Computed values

At the r2SCAN level, ordered NaTa0.5Nb0.5O3 [R-3, rhombohedral] shows a mass density of 5.839 g cm⁻³, a mean nearest-neighbour distance of 2.061 angstrom, a lattice parameter a of 5.492 angstrom, a lattice constant c of 13.58 angstrom and an average nearest-neighbor distance at the 3-coordinate Na site of 2.386 angstrom.
According to PBE, CdBeSSe [P3m1] has a mass density of 4.502 g cm⁻³, a mean nearest-neighbour distance of 2.310 angstrom, a lattice parameter a of 3.855 angstrom, a lattice constant c of 6.663 angstrom and an average nearest-neighbor distance at the 4-coordinate Be site of 2.281 angstrom.
At the r2SCAN+D3(BJ) level, VMo3S6Se2 [Pm, monoclinic] shows a mass density of 5.215 g cm⁻³, a mean nearest-neighbour distance of 2.395 angstrom, a lattice parameter a of 5.554 angstrom, a b-axis length of 3.204 angstrom, a lattice constant c of 12.33 angstrom and a cell angle beta (conventional cell) of 90.30 °.
According to LDA, Sc2BN3 [C2/m, monoclinic] has a mass density of 3.981 g cm⁻³, a mean nearest-neighbour distance of 1.887 angstrom, a lattice parameter a of 10.23 angstrom, a b-axis length of 2.910 angstrom, a lattice constant c of 8.917 angstrom and a cell angle beta (conventional cell) of 116.2 °.